Computed values

crystal, space group, system, functional, remark, result
Mg2Ga, P63/mmc, "(0001) surface, 7.2 Å film", MS2, doubtful, density of states within about 0.2 eV of the Fermi energy 0.462 states/eV per atom
W2SeTe3, P2/m, "sheet, 4 layers", TASK, -, computed smallest valence-to-conduction band gap at the same k-point 1.244 eV
Sc3AsTe, P21/m, "La_Sc (12-fold site), 1 in 18", r²SCAN+SOC, doubtful: it includes the strain energy of another functional's geometry, energy of substitution -0.26 eV
Co2CuAl2, I4/mmm, -, TM, -, density of states within about 0.4 eV of the Fermi energy 0.665 states/eV per atom; spin polarization around the Fermi energy -48.36 %; largest local spin magnetic moment μ_spin 1.268 μB